a film of VZn3 on O-terminated diamond(111) was studied in r2SCAN, where its interface energy equals -2.48 J m⁻².
Within r2SCAN, a film of IrSi on AlAs(001) is found to have an interface energy of 1.37 J m⁻².